Crystal, Space group, System, Method, Remark, Result
NiSi2P3, "Imm2, no. 44", -, r2SCAN, -, resistivity rise at 300 K 0.39 % per K; resistivity at 77 K 5.1 μΩ cm; resistivity of 8nm wire along best of three axes at 300 K 34 μΩ cm; current weighted mean free path at 300 K 14 nm; Drude lifetime at 300 K 21 fs; electronic thermal conductivity by Wiedemann Franz at 300 K 21 W/(m K)
ZrSnO4, "C2/c, no. 15", -, r2SCAN, -, mean longitudinal polar phonon 70 meV
Cd4TeSe3, R3m, holes, HSE06 + SOC, -, Seebeck coefficient at 600 K (doping 1e+18 per cm³) 471 μV/K; Seebeck coefficient at 600 K (doping 1e+19 per cm³) 275 μV/K; Seebeck coefficient at 600 K (doping 1e+20 per cm³) 92 μV/K
Cs2PaF7, "C2/c, no. 15", mobile holes (h⁺), HSE06 + SOC, "The holes are so heavy that they may hop rather than move in bands, which the calculation assumes", Seebeck coefficient at 600 K (doping 1e+18 per cm³) 784 μV/K; Seebeck coefficient at 600 K (doping 1e+19 per cm³) 586 μV/K; Seebeck coefficient at 600 K (doping 1e+20 per cm³) 387 μV/K; Seebeck coefficient at 600 K (doping 1e+21 per cm³) 185 μV/K
Y3CuSnS7, P63, -, r2SCAN, -, electron Frohlich coupling 1.39; electron polaron binding 49 meV; electron polaron mass 0.96 m_e; hole Frohlich coupling 1.59; hole polaron binding 56 meV; hole polaron mass 1.4 m_e
NdS2, "P21/c, no. 14", temp. 600 K, r2SCAN, -, lattice thermal conductivity (a) 1.5 W/(m K); lattice thermal conductivity (b) 1.7 W/(m K); lattice thermal conductivity (c) 1.6 W/(m K)
Sr2CaPN, "P4/mmm, no. 123", CB electrons, HSE06 + SOC, -, "highest power factor over relaxation time (with a coefficient of at least 100 microvolt per K, 300 K) 2.0 ×10¹⁰ W/(m K² s); highest power factor over relaxation time (with a coefficient of at least 100 microvolt per K, 600 K) 5.6 ×10¹⁰ W/(m K² s); highest power factor over relaxation time (with a coefficient of at least 100 microvolt per K, 900 K) 18 ×10¹⁰ W/(m K² s)"
ZnSn(BO3)2, "R-3, no. 148", temp. 300 K, r2SCAN, -, frequency below which heat is carried in 100 nm grains (50%) 107 cm-1; frequency below which heat is carried in 100 nm grains (90%) 285 cm-1
In2Sn3F8, "C2/c, no. 15", -, r²SCAN+rVV10, without LO-TO splitting, highest zone-center phonon frequency 466 cm⁻¹
YGaSi, Imma, -, r2SCAN, -, rms displacement along one axis at 298 K (Y) 0.076 Å; rms displacement along one axis at 298 K (Ga) 0.100 Å; rms displacement along one axis at 298 K (Si) 0.082 Å
SrTiSi2O7, "Cmcm, no. 63", -, r2SCAN, -, rms displacement along one axis at 0 K (Sr) 0.042 Å; rms displacement along one axis at 0 K (Ti) 0.039 Å; rms displacement along one axis at 0 K (Si) 0.040 Å; rms displacement along one axis at 0 K (O) 0.060 Å
Ba2CuGe2O7, "P-421m, no. 113", -, r²SCAN and HSE06, -, strongest infrared line 307 cm-1; strongest infrared line's intensity 1560 km/mol; total infrared intensity 6917 km/mol; highest polar longitudinal frequency 832 cm-1